hybrid DFT (HSE06) gives CdZn2S3 (010) (Cc, no. 9) (d_slab = 11.7 Å) a calculated band gap of 3.10 eV.
hybrid DFT (HSE06) gives Cs2SeS2 (Cmc21) a cell volume per atom of 36.7 Å3/atom.
DFT (r2SCAN) gives Co substituting for Fe in LiSr2Fe2N3 (C2/c, no. 15) (1 of 8 replaced) a net μ_spin per cell of 1 μB and a maximum spin magnetic moment on a single atom of 2.565 μB.
DFT (PBEsol) predicts that Al substituting for Ga (8-fold site) in Ti4VGa3 (I4/mmm) (1 in 12) has a calculated energy gap between occupied and unoccupied states of 0.000 eV.
DFT (r2SCAN) predicts that Ba4PI5 (C2/m, no. 12) (remark: doubtful) has a m_e* of 0.55 m₀.
DFT (r2SCAN) predicts that MnFePt2Ni8 (C2/m, no. 12) has a density ρ of 11.38 g/cm3, a nearest-neighbor distance averaged over all atoms of 2.495 Å, a lattice parameter a of 7.272 Å, a b of 7.297 Å, a unit-cell edge length c of 5.639 Å and a β angle of the conventional unit cell of 108.8 °.
hybrid DFT (HSE06) predicts that Ge substituting for Zn in chalcopyrite ZnSiAs2 (x_Ge = 25%) has a calculated energy gap between occupied and unoccupied states of 0.000 eV.
MACE-MPA-0 (machine-learned potential) gives Ni3PdAu3In2 (Cm, no. 8) a compression modulus of 128 GPa.